bare Cu(111) versus amorphous HfO2 with 6.7 OH per nm², initial uptake of tetrakis(tert-butoxo)hafnium after the inhibitor 3-hexyne (100 Pa; a full layer wherever it stays), precursor at 10 Pa | transition-state theory on optB88-vdW//r2SCAN+rVV10 (no better than guessing on published processes) (remark: r2SCAN+rVV10 missed its lab check on sticking probabilities; first steps on ideal surfaces, not a film's selectivity; one patch of a glass that a learned potential made; the limits are for a further step that takes 1 s or no time; this approach missed its lab check on selectivity; uptake on Cu(111) is rough) | lower limit of log10 of the uptake rate on Cu(111) over that on HfO2 (250 °C) -4.0 | lower limit of log10 of the uptake rate on Cu(111) over that on HfO2 (350 °C) -6.5 | upper limit of log10 of the uptake rate on Cu(111) over that on HfO2 (250 °C) -1.0 | upper limit of log10 of the uptake rate on Cu(111) over that on HfO2 (350 °C) -2.1